Calculated properties

Calculations on a Zn atom (bonded to 4 O; to 5 O without the defect; 3.71 Å from the defect) at an O vacancy holding one H (charge +1; as H on metal; the missing O was bonded to 4 In; nearest metals In at 2.1 Å, In at 2.2 Å, In at 2.4 Å, In at 2.8 Å and Zn at 3.7 Å) in amorphous In-Zn oxide (In:Zn = 2:1) with LAK on r²SCAN geometries (remark: such values missed their lab check; a learned potential made the glass; the structure isn't a minimum in HSE06) yield a ⁶⁷Zn quadrupole coupling constant (C_Q) of 31.4 MHz.
With HISS + one-dimensional multiphonon theory with HSE06 coupling, we obtain for the vacancy-N pair (V_O–N_O) in β-Ga2O3 (O sites: CN = 4 to Ga, d_avg = 2.01 Å, and CN = 4 to Ga, d_avg = 2.01 Å, M = 1 μB (q = +2), 0 μB (q = +1), metastable at q = +2) (remark: the host also self-traps holes; from an extrapolated curve; the repulsion is overstated; such values missed their lab check badly, and real capture can be far faster) a direct nonradiative multiphonon hole capture cross section at room temperature, initial charge state +1 of 1.2e-19 cm².
With HSE06 ΔSCF, we obtain for an O atom (bonded to 3 Hf at 2.00 to 2.22 Å; 2.8 Å from the defect's centre; 1.9 Å into the amorphous HfO2 from the interface) at an O vacancy (charge 0; 0.7 Å into the amorphous In3GaZn2O8 from the interface) in a stack of a-HfO2/a-In3GaZn2O8 stack (remark: atoms' shifts narrowly missed their lab check; one small model of the interface) a XPS binding-energy shift of O 1s from the same atom's defect-free value of -0.02 eV.
Calculations on a free-standing 0.2 nm thick (111) film of Ni (Fm-3m) (1 atomic layer) with r²SCAN on rescaled PBEsol geometries yield a N(EF) of 1.53 states/(eV atom).
With RPBE + transition-state theory with a kT/h prefactor, we obtain for an O vacancy near the interface of monoclinic HfO2(001) on amorphous SiO2 (6.0 Å into the amorphous SiO2 from interface 1, total charge 0, reaction: Si-Si + NH3 → Si-NH2 + H-Si) (remark: one path at one site in one model; not checked against measurements) a decadic logarithm of the forward rate constant in 1/s, corrected for zero-point energy, at 125 °C of -9.0, a decadic logarithm of the forward rate constant in 1/s, corrected for zero-point energy, at 400 °C of 0.2, a log10 kr (s⁻¹, ZPE-corrected, T = 125 °C) of -12.1 and a log10 kr (s⁻¹, ZPE-corrected, T = 400 °C) of -1.7.
Calculations on a Ga atom (bonded to 5 O; 3.76 Å from the defect) at an O vacancy holding one H (charge -1; as H on metal; the missing O was bonded to 2 In and 1 Ga; nearest metals In at 1.8 Å, In at 1.8 Å, Ga at 2.1 Å, In at 3.1 Å and Ga at 3.2 Å) in amorphous In-Ga-Zn oxide (In:Ga:Zn = 4:2:3) with HSE06 on r²SCAN geometries (remark: such values missed their lab check; a learned potential made the glass; it may ionize in a larger cell; metals trap two of the electrons, and in HSE06 such forms are almost never as stable as charge +1) yield a ⁷¹Ga C_Q of -18.7 MHz.
Calculations on HfO2:Al (12.5 cat%) in the monoclinic P21/c phase with compensating V_O on 3.12% of sites (0% biaxial strain relative to the polar phase's (111) plane, lowest-energy orientation for this phase, one Hf28Al4O62 SQS cell) with r²SCAN+rVV10 (remark: not checked against measurements; a more distorted form of the stress-free polar phase is lower) yield a relative energy with respect to the ferroelectric Pca2_1 film of -15.8 meV per formula unit.
Calculations on a vacancy of O next to a vacancy of Y in cubic Y2O3 (Ia-3) (charge 0, spin 1/2, on the Y site with 6 O at a mean 2.28 Å, about C1 symmetry, nucleus: O with 4 Y at 2.28 to 2.32 Å, 2.81 Å from the atom with the most spin) with r²SCAN on HSE06 geometries (remark: this charge is never the stable one; in a test radical the isotropic part was over 25% off the all-electron value) yield an isotropic hyperfine parameter a for ¹⁷O of -17.8 MHz and an axial component of the ¹⁷O hyperfine tensor, (A∥ − A_iso)/2 of -14.0 MHz.
With rev-vdW-DF2, we obtain for Si substituting for Co at the coincidence interface of B20 CoSi(001) with two sheets of graphene (one antisite atom per 0.77 nm², matched at 4:15 surface cells, rotated by 15°, graphene strained by 0.8% and -3%) (remark: not checked against measurements; an idealized interface, with no sites tried inside the graphene; the interface was relaxed in a higher electronic state) a solute binding energy at the most stable site relative to a substitutional site in bulk CoSi, negative if bound of -2.11 eV.
Calculations on the reaction Hf(HN(CH3)2)(N(CH3)2)2(NH2)* → Hf(N(CH3)2)2(NH2)* + HN(CH3)2* on Hf/N-terminated HfN(100) with harmonic transition-state theory on rev-vdW-DF2 (remark: this method missed its lab check on barriers; the barrier may be far too high, as the top wasn't joined to the reactant; no saddle, as the path falls straight to the products) yield a log10 of the forward rate constant in s⁻¹ at 200 °C of 6.8, a log10 of the forward rate constant in s⁻¹ at 300 °C of 8.2, a log10 of the forward rate constant in s⁻¹ at 400 °C of 9.1 and a log10 of the site-normalized backward rate constant in s⁻¹ at unit coverages, 300 °C of 7.4.
With r²SCAN+rVV10, we obtain for Nb adatom on a free-standing 1T-ZrS2 monolayer with a nearest-neighbour S divacancy across the layer, one vacancy in the top and one in the bottom face (at the first-order saddle point of the penetration path) (remark: the spin state depends on the k-mesh) a μ_Nb (Hirshfeld) of 1.99 Bohr magnetons and a total magnetization of 1 Bohr magnetons.
Calculations on vacant O site near the boundary between non-crystalline ZrO2 and non-crystalline Al2O3 (0.6 Å into the amorphous ZrO2 from interface 1, total charge 0, reaction: the O vacancy + H2 → 2 H on its cations) with HISS (remark: one path at one site in one model; the H2 is bound to the site; an end point may not be fully relaxed; the start is hardly a minimum; the climb out of an intermediate well exceeds this barrier; more than one step, with one saddle converged; not checked against measurements) yield an activation barrier in the forward direction of 0.02 eV.
Calculations on a HfSSe (S-Hf-Se from the bottom) on SnS2 bilayer with the SnS2 layer on AbC and the HfSSe layer on BcA sites (stacking order: bottom → top, anions: uppercase, in-plane lattices: strained to match) with rev-vdW-DF2 with spin-orbit coupling (remark: not checked against measurements) yield a calculated band-gap energy of 0.3 eV.
With DFT-r2SCAN, we obtain for the Nb-Ga pair (Nb_Zr–Ga_Zr) in monoclinic ZrO2 (P21/c) (charge 0, atom: Nb with 7 O at 1.93 to 2.33 Å, part of the defect) a Nb Bader charge q (ground state) of 2.82 e.
With r²SCAN molecular dynamics, we obtain for one impact of a neutral 50 eV Ar atom on a-SiO2 with 1.4 free OH/nm² (incident at 55° from the normal, on a line that passes 1.36 Å from O 3.6 Å below the top and 1.60 Å from O 4.2 Å below the top, slab at 0 K, depths below the host's highest atom, negative above it) (remark: the total energy wasn't well conserved; one trajectory, not a mean; a learned potential made the glass) an E_kin,slab(t = 26 fs) of 0.08 eV, an E_kin,slab(t = 30.2 fs) of 0.08 eV, an E_kin,slab(t = 55.5 fs) of 0.81 eV, an E_kin,slab(t = 74.7 fs) of 12.87 eV, an E_kin,slab(t = 85.9 fs) of 26.02 eV and an E_kin,slab(t = 301.3 fs) of 11.71 eV.
Calculations on gaseous Sb(iPr)Cl2 (name: dichloro(isopropyl)antimony) with G0W0@ωB97X-D3(BJ)//ωB97X-D3(BJ) (remark: not checked against measurements) yield a binding energy of the occupied level numbered 2 from the HOMO, degenerate sets counted once of 11.3 eV, a binding energy of the occupied level numbered 3 from the HOMO, degenerate sets counted once of 11.6 eV, a binding energy of the occupied level numbered 4 from the HOMO, degenerate sets counted once of 12.1 eV, a binding energy of the occupied level numbered 5 from the HOMO, degenerate sets counted once of 12.4 eV, a binding energy of the occupied level numbered 6 from the HOMO, degenerate sets counted once of 12.8 eV and a binding energy of the occupied level numbered 7 from the HOMO, degenerate sets counted once of 13.4 eV.
With LDA on r²SCAN+rVV10 geometries, we obtain for a shorted capacitor of polar (Pca21) Hf0.5Zr0.5O2 (001) between O-ended IrO2(100) electrodes (8 cation planes thick, ordered alloy, rutile IrO2 strained to fit the film, abrupt single-domain model, polarization counted from cubic fluorite, with 1/2 O removed for each outermost cation at its top interface) (remark: not checked against measurements; an electrode reconstructed) a ΔΦBn (mean of top and bottom interfaces, up minus down polarization) of 0.71 eV and an energy of the up-polarized state relative to the down-polarized state of 0.17 J/m^2.
With optB88-vdW//rev-vdW-DF2, we obtain for the reaction Si3H8* → SiH3SiH2SiH2* + H* on Si-terminated MnP-type RhSi(011) (axes b < a < c) precovered with 4.4 PF3 per nm² (A = 1.58 nm²) (remark: not checked against measurements; it may split as it lands) a ΔrE for separately adsorbed species of -0.29 eV.
Calculations on the gas-phase reaction HfF(OMe)3 → HfF(OMe)2 + OMe with a collision-limit estimate on PBE0-D3(BJ) (remark: not checked against measurements) yield an upper bound on log10(k∞/s⁻¹) at 200 °C of -32.2, an upper bound on log10(k∞/s⁻¹) at 300 °C of -23.1 and an upper bound on log10(k∞/s⁻¹) at 400 °C of -16.7.
Calculations on an initially uncovered monoclinic-phase WO3 (001) facet following adsorption of 1.8 HF per square nanometre (cell area 1.08 nm²) with r²SCAN+rVV10 yield a valence band maximum of the slab's upper half relative to vacuum of -8.36 eV and an E_CBM − E_vac for the slab's top half of -6.40 eV.
With RPBE ΔSCF on r²SCAN+rVV10 geometries, we obtain for a Cl atom (bonded to Al of the surface) of the adsorbed product of the step TaCl5 → TaCl4* + Cl* on bare Al(111) slab (θ = 0.91 nm⁻²) (remark: not checked against measurements; the product may have lower forms) a ΔEB(Cl 2p3/2) + Φ(adsorbate-free surface), relative to the average over 5 Cl bonded to Ta in gaseous TaCl5 of -3.82 eV.
With DFT-r2SCAN, we obtain for substitutional S on the O site in alpha-quartz GeO2 (μ_tot(q = +1) = 1 μB, μ_tot(q = 0) = 0 μB) (remark: the same atoms are lower as another defect; this method missed its lab check) a trap level Et − Ev (+1/0) of 0.80 eV and a trap depth Ec − Et (+1/0) of 3.41 eV.
With harmonic transition-state theory on r²SCAN+rVV10//rev-vdW-DF2, we obtain for the reaction TaH3(NH3)Cp2* → TaH3Cp2* + NH3* on N-terminated ε-TaN(10-11) (remark: the same calculation in rev-vdW-DF2 missed its lab check on barriers; an adsorbate's ring lies on the surface, and has nearly left its metal) a log10 of the forward rate constant in s⁻¹ at 200 °C of 6.5, a log10 of the forward rate constant in s⁻¹ at 300 °C of 7.7, a log10 of the forward rate constant in s⁻¹ at 400 °C of 8.5 and a log10 of the site-normalized backward rate constant in s⁻¹ at unit coverages, 300 °C of -8.3.
Calculations on the decomposition of surface-bound CH3CH2OH to surface-bound CH2CH2OH and H on Mo(110) with 2.9 coadsorbed (CH3)3CN per nm² (A = 1.75 nm²) with rev-vdW-DF2 (remark: this method missed its lab check on clean surfaces' barriers) yield an ETS − EIS, with the adsorbed reactant as initial state of 1.00 eV, a reverse activation barrier from the separately adsorbed products of 1.32 eV and a transition-state energy relative to the gas-phase reactant of 0.38 eV.